Calculated properties

r2SCAN meta-GGA predicts that B_{Ga}-Sc_{Ga} in wurtzite gallium nitride (charge 0, Cs symmetry, local vibrational mode: the 5th highest of 6, in a phonon gap) (remark: its lab check passed, but had no case like this) has a change in harmonic wavenumber when the defect's boron-11 atom is replaced by boron-10 of 1.9 cm^-1 and a harmonic ¹⁴N → ¹⁵N isotope shift for an N atom 1.75 Å from the defect B atom of -8.9 cm^-1.
r2SCAN meta-GGA predicts that B on Si's site next to C on Si's site in 3C-SiC (F-43m) (3C polytype, charge 0, Cs symmetry, local vibrational mode: the 2nd highest of 6, mostly of atoms other than the defect's C and B, in a phonon gap) (remark: its lab check passed, but had no case like this) has a change in harmonic wavenumber when the defect's boron-11 atom is replaced by boron-10 of 1.6 cm^-1 and an isotopic shift Δω in the harmonic approximation (¹³C relative to ¹²C at a site 1.65 Å from the B of the defect) of -14.7 cm^-1.
r2SCAN meta-GGA gives N_{O}-N_{O} in alpha-quartz germania (charge +1, C1 symmetry, local vibrational mode: the 2nd highest of 5, in a phonon gap) (remark: its lab check passed, but had no case like this) a harmonic wavenumber shift Δν for double ¹⁵N-for-¹⁴N substitution of the defect's two nitrogen atoms of -8.9 cm^-1 and a harmonic wavenumber shift Δν for ¹⁸O-for-¹⁶O substitution at a neighboring oxygen atom of -7.3 cm^-1.
r2SCAN meta-GGA predicts that Hf on In's site next to interstitial O in bixbyite In2O3 (Ia-3) (charge -1, C1 symmetry, local vibrational mode: the highest of 5) (remark: its lab check passed, but had no case like this) has a change in harmonic vibrational frequency upon ¹⁸O labeling of the ¹⁶O atom of the defect of -11.9 cm^-1 and an isotopic shift in harmonic frequency on substituting ¹⁸O for ¹⁶O at a site 2.49 Å from the defect's O of -11.4 cm^-1.
r2SCAN meta-GGA predicts that Zr_{Ga}-H_{i} in monoclinic gallium(III) oxide (charge 0, at a 6-fold site of Ga, Cs symmetry, local vibrational mode: the 3rd highest of 3) has a harmonic frequency shift on replacing the defect's hydrogen with deuterium of -312.4 cm^-1 and a H/D wavenumber ratio in the harmonic approximation on deuteration of the defect of 1.369.
r2SCAN meta-GGA predicts that Na_{Zn}-Si_{Zn} in zincite (zinc oxide) (charge +1, C1 symmetry, local vibrational mode: the 4th highest of 4, mostly of atoms other than the defect's Si) (remark: its lab check passed, but had no case like this) has an isotopic shift Δν in the harmonic approximation (³⁰Si relative to ²⁸Si at the Si atom of the defect) of -0.9 cm^-1.
r2SCAN meta-GGA gives Si_{In} in ZB indium phosphide (charge +1, Td symmetry, local vibrational mode: the 2nd highest of 2 found about its light atoms, 3-fold degenerate, in a phonon gap) (remark: its lab check passed, but had no case like this; further local modes may be missing) an isotopic shift Δν in the harmonic approximation (³⁰Si relative to ²⁸Si at the Si atom of the defect) of -2.0 cm^-1.
r2SCAN meta-GGA gives N on O's site next to Ta on Hf's site in HfO2 (Pca21) (charge +2, at a 3-fold site of O, C1 symmetry, local vibrational mode: the only one) (remark: its lab check passed, but had no case like this; may lie within the host's longitudinal optical band) a change in harmonic vibrational frequency on ¹⁵N labelling of the ¹⁴N atom of the defect of -10.5 cm^-1 and a ¹⁶O → ¹⁸O isotope shift of the harmonic frequency for an O atom 1.55 Å from the defect N atom of -14.0 cm^-1.